Calculated properties

| compound | space group | functional | result |
|---|---|---|---|
| La2SiC | P1 | r²SCAN | Drude plasma energy ħΩ_p 1.01 eV; Fermi velocity vF (rms) 1.39 ×10⁵ m/s; ρλ 72.3 ×10⁻¹⁶ Ω m²; smallest intraband plasma frequency 0.91 eV; plasma frequency along the direction where it is highest 1.10 eV; resistivity–mean free path product along the best axis 61.4 ×10⁻¹⁶ Ω m² |
| CaLa2HfO6 | R3 | r²SCAN | second-order elastic constant C11 245 GPa; second-order elastic constant C12 118 GPa; second-order elastic constant C13 66.0 GPa; second-order elastic constant C33 127 GPa; second-order elastic constant C44 59.0 GPa; second-order elastic constant C14 1.8 GPa |
| LaFeAl3 | Pm-3m | r²SCAN | Drude plasma energy ħΩ_p 2.07 eV; Fermi velocity vF (rms) 3.69 ×10⁵ m/s; ρλ 46.6 ×10⁻¹⁶ Ω m² |
| Al2Ga3Y2 | Cmcm, no. 63 | r²SCAN | ε″ (interband, 3 eV) 16; ε″ (interband, 5 eV) 7.4 |